[r2SCAN+rVV10] (001) superlattice composed of the perovskites CaTiO3 and CaHfO3, 1 cation planes alternating with 1, P21 cell under zero external stress (remark: not checked against measurements): maximum O displacement from the ideal position = 0.67 Å
[r2SCAN+rVV10] 8-formula-unit perovskite BaTiO3 cell containing 1 Ga in place of Ti and 1 H on interstitial sites, minimum-energy configuration among those examined, symmetry P1, at zero applied stress (remark: not checked against measurements): maximum O displacement from the ideal position = 0.12 Å, average H–ligand bond length = 0.967 Å, min. H bond length = 0.967 Å, H effective coordination number = 1